Computed values

B6N5P (space group R3), -2.4% biaxial strain parallel to (0001) by PBEsol -> out-of-plane strain normal to (0001) 0.414 %
Cd3S2Se (space group P3m1), -1.5% biaxial strain parallel to (0001) by PBE -> out-of-plane strain normal to (0001) 1.273 %
KPd2O3 (space group R-3m), +1% biaxial strain in the (0001) plane by PBE -> out-of-plane strain normal to (0001) -0.637 %
iron tantalum oxide Fe4Ta2O9 (space group P-3c1), -1.5% biaxial strain parallel to (0001) by PBE -> out-of-plane strain normal to (0001) 1.554 %
BiGaO3 (space group R3c), -1.5% biaxial strain in the (0001) plane by PBEsol -> out-of-plane strain normal to (0001) 0.990 %
cadmium zinc oxide CdZnO2 (space group P3m1), +2% biaxial strain parallel to (0001) by PBE -> out-of-plane strain normal to (0001) -1.921 %
BN (space group P-6m2), +1% biaxial strain in the (0001) plane by rev-vdW-DF2 -> out-of-plane strain normal to (0001) 0.052 %
Ir3Ni3GeSi2 (space group P-6), -1.5% biaxial strain parallel to (0001) by PBE -> out-of-plane strain normal to (0001) 1.771 %